Calculated properties

bare InP(110), reaction Ga (adatom) + In (top layer) → Ga (top layer) + In (adatom) (an adatom's exchange into the top layer), 1.47 nm² simulation cell / transition-state theory on HSE06-D3(BJ)//r2SCAN+rVV10 (remark: not checked against measurements) / log10 of the rate constant of crossing the barrier in s⁻¹ (400 °C): 3.9 / log10 of the rate constant of crossing the barrier in s⁻¹ (550 °C): 5.4 / log10 of the rate constant of crossing the barrier in s⁻¹ (700 °C): 6.5
rhombohedral ZnInGaO4 (R3m, No. 160), interstitial Cr atom, growth conditions chosen to minimise the dopant's formation energy, Cr chemical potential -1.77 eV referenced to the element / r2SCAN with HSE06 band edges (remark: a lower state may be missing; an unsure finite-size correction; not checked against measurements) / formation energy with Fermi level at valence band top (charge +3): -4.22 eV / formation energy with Fermi level in mid gap: 0.32 eV
clean Si(001) 2×1, reaction SnH4(g) → SnH3* + H* (dissociative adsorption; SnH3 goes to the Ge atom and H to the Si atom) at the two atoms of one dimer (bare Si and bare Ge), 2.36 nm² simulation cell / transition-state theory on r2SCAN+rVV10 (remark: this method missed its lab check on barriers; a barrierless path may exist) / log10 of the rate constant of crossing the barrier in s⁻¹ (from the adsorbed state, 400 °C): 11.7 / log10 of the rate constant of crossing the barrier in s⁻¹ (from the adsorbed state, 600 °C): 11.8 / log10 of the rate constant of crossing the barrier in s⁻¹ (from the adsorbed state, 800 °C): 11.9 / log10 of the rate constant of crossing the barrier in s⁻¹ (from the adsorbed state, 1000 °C): 11.9
polar Pca2₁ phase of ZrO2 with 6.25 cat.% Si, (001) film with εxx = εyy = -2% in the film plane, one quasirandom Zr30Si2O64 supercell, monodomain, index 1 for the long axis, index 3 for the polarization direction relative to fluorite / r2SCAN+rVV10 (remark: not checked against measurements; functionals disagree widely) / piezoelectric constant e33: -1.16 C/m²
gaseous SnF4(py)⁻, doublet, anion of: tetrafluoro(pyridine)tin / ωB97X-D3(BJ) / zero-point energy: 2.652 eV
Al on W's site in a stack of monoclinic HfO2(010) between W(110) electrodes, electrode termination layer at interface 1, bonded to 2 O and 8 W atoms, sheet density 9.4×10¹³/cm² / GGA-PBEsol (remark: one site in one model; includes another atom's leaving its site) / Bader charge of the Al atom: 1.42 e
(100) surface of β-ZrF4, reaction Zr* + 4 F* + HNMe2(g) → Zr vacancy + ZrF3(NMe2)(g) + HF(g) at a top Zr atom (originally bonded to 6 F), in-plane supercell area: 1.54 nm2 / HSE06-D3(BJ)//r2SCAN+rVV10 (remark: r2SCAN+rVV10 missed its lab check on which materials etch) / overall reaction energy per atom removed: 4.16 eV
bare W(110) surface, tetrakis(ethylmethylamido)hafnium adsorbed on a full inhibitor layer of bis(dimethylamino)dimethylsilane (bound by SiMe2(NMe2)2 → SiC4H12N* + C2H6N*; 1.3 per nm²), 1.48 nm² periodic slab model / transition-state theory on r2SCAN+rVV10 (remark: not checked against measurements; with estimated vibrations) / log10 of the rate constant of molecular desorption in s⁻¹ (150 °C): 11.7
wurtzite GaN (P63mc), Sc on Ga's site next to a vacancy of N, net spin 0 μB at charge +3 and 1 μB at charge +2, in a metastable form at charge +3 / DD-r2SCAN (remark: the pair isn't bound at some charges; such values missed their lab check) / vertical emission energy if radiative (electron capture at charge +3): 2.57 eV / vertical photoionization energy (hole release from charge +3): 1.12 eV
amorphous SiO2 with a surface OH density of 4.1 nm⁻², N atom (in C4H12N2Sn; bonded to 2 C and Sn; accepting an H bond from O) of the adsorbed product of the step O-H* + O-Sn(NMe2)3* → (O)2Sn(NMe2)2* + HNMe2 (earlier: Sn(NMe2)4 binds at O-H and loses NMe2 as HNMe2), surface coverage 0.69 nm⁻² / r2SCAN ΔSCF on r2SCAN+rVV10 geometries (remark: its lab check passed, but had no case like this; one small patch, and a learned potential made the glass; the surface is metastable, as it has a lower form; the product may have lower forms) / core-level N 1s binding energy (from the vacuum level of the adsorbate-free surface, calibrated to one measured line): 404.90 eV
SiCl3CH3* on Si-terminated t-MoSi2(112) / RPBE//rev-vdW-DF2 (remark: the same calculation in rev-vdW-DF2 missed its lab check) / adsorption energy (negative if bound): 0.21 eV / formation energy (against CH4(g), SiH4(g), HCl(g) and H2(g)): -1.75 eV
two-atom system of uncharged Al and Fe in free space, lowest-energy electronic solution found, interaction potential in units of the bare nucleus–nucleus Coulomb energy / scalar-relativistic r2SCAN (remark: not checked against measurements) / screening function (0.15 Å apart): 0.352 / screening function (0.2 Å apart): 0.268 / screening function (0.25 Å apart): 0.214 / screening function (0.3 Å apart): 0.170 / screening function (0.35 Å apart): 0.134 / screening function (0.4 Å apart): 0.106
amorphous Si3N4 with 4.3 NH2 and 4.3 NH per nm², (cyclopentadienyl)tris(dimethylamido)hafnium adsorbed on a full inhibitor layer of 2,2,6,6-tetramethyl-3,5-heptanedione (enol) (bound by Hthd + NH2* → C11H19O2* + NH3; 1.7 per nm²), 1.16 nm² cell / r2SCAN+rVV10 (remark: one patch of a glass that a learned potential made; the slab has a lower form) / shortest distance from the molecule's H to an inhibitor's H: 2.06 Å / height of the precursor's Hf above the undisturbed layer's top heavy atom: 2.6 Å / net Bader charge of the adsorbed molecule: 0.01 e
the gas-phase reaction BiMe2 → BiMe + Me / a collision-limit estimate on r2SCAN-D4//PBE0-D3(BJ) (remark: not checked against measurements) / log10 of an upper bound on the high-pressure rate constant in s⁻¹ (200 °C): 0.5 / log10 of an upper bound on the high-pressure rate constant in s⁻¹ (300 °C): 3.4 / log10 of an upper bound on the high-pressure rate constant in s⁻¹ (400 °C): 5.4
monoclinic HfO2, Ni incorporated on the Hf sublattice, minimum-energy configuration at every charge state / r²SCAN (remark: not checked against measurements) / relaxation volume (charge -2, Fermi level at the valence band top): 2.8 Å³ / relaxation volume (charge -2, Fermi level at the conduction band bottom): 1.0 Å³
C dangling bond (backed by three Si) with added NH2 near the interface of SiO2 on the polar faces of 4H-SiC, at a depth of 0.9 Å in 4H-SiC, measured from interface 2 between its C face (000-1) and SiO2 / HISS (remark: one site in one model; shallow levels aren't counted; a lower structure may be missing) / stable charge with the Fermi level at the VBM of 4H-SiC: 1 e / stable charge with the Fermi level at the CBM of 4H-SiC: 0.00 e
hexagonal TaN (P-62m, No. 189), interstitial Cl atom, alternative low-energy site, Cl kicks out a host N atom and occupies its site, coordinated by 5 Ta and 6 N, 0.16 Å from the nearest ideal N position, with host N displaced off-lattice / r²SCAN / shortest Cl-Ta distance: 2.27 Å / shortest Cl-N distance: 2.34 Å
4H-SiC (P63mc), C on Si's site next to interstitial H, 4H polytype, charge +1, on the Si site with 4 C at 1.88 to 1.89 Å, atom: C with 1 H at 1.09 Å and 3 Si at 1.85 to 1.86 Å, 1.1 Å from the defect / r2SCAN ΔSCF (remark: such values missed their lab check) / initial-state part of the C 1s shift (relative to the same site in the perfect crystal): 0.06 eV / final-state (screening) part of the C 1s shift (relative to the same site in the perfect crystal): 0.09 eV
gallium zinc oxide (amorphous, 1 Ga per 1 Zn), O atom (bonded to 2 Ga and 2 Zn; 3.32 Å from the defect) at interstitial H (charge +1; as a hydroxyl; nearest metals Ga at 2.2 Å, Zn at 2.4 Å, Zn at 2.5 Å, Zn at 2.6 Å and Ga at 2.7 Å) / HSE06 on r2SCAN geometries (remark: such values missed their lab check; a learned potential made the glass) / quadrupole coupling C_Q of ¹⁷O: 2.38 MHz
reactant-side complex on the gas-phase abstraction pathway from Al(CH3)3 + H to Al(CH2)(CH3)2 + H2, S = 1/2 / r2SCAN-D4//ωB97X-D3(BJ) (remark: not checked against measurements) / enthalpy at 298 K relative to the separated reactants: -49.2 kJ/mol
tetragonal Ba2Bi (I4/mmm, No. 139), r2SCAN-relaxed structure / r2SCAN+SOC (remark: without dispersion, so weakly bound layers or chains may lie too far apart) / mean Fermi velocity: 3.54 ×10⁵ m/s
an O vacancy near the interface of amorphous ZrO2 on amorphous Al2O3, 0.3 Å into the amorphous Al2O3 from interface 2, at a site bonded to 1 Al + 2 Zr / HSE06 (remark: one site in one model) / net spin moment (charge state +1): 1 μB / shortest distance across the vacancy, Zr-Zr (charge state +1): 3.45 Å / largest Hirshfeld spin of one atom, on Zr (charge state +1): 0.33 μB
reactant-side complex on the gas-phase pathway from C6H5NH2 + cyclo[OSiH2OSiH2] to C6H5NHSiH2OSiH2OH, singlet; second reactant: a molecular model of a siloxane ring of two Si; surface modeled: silica / r2SCAN-D4//ωB97X-D3(BJ) (remark: not checked against measurements) / enthalpy at 298 K relative to the separated reactants: -37.5 kJ/mol
α-Sb2Te3, H incorporated on the Te sublattice, Wyckoff 6c, CN = 3 (Sb), d_avg = 3.00 Å, growth conditions minimizing the formation energy, with μ_H − μ_H(element) = -0.71 eV and μ_Te − μ_Te(element) = -0.22 eV / r2SCAN+rVV10 with HSE06 band edges (remark: an unsure finite-size correction; a lower state may be missing; not checked against measurements) / formation energy with Fermi level at valence band top (charge +1): 1.93 eV / formation energy with Fermi level in mid gap: 2.15 eV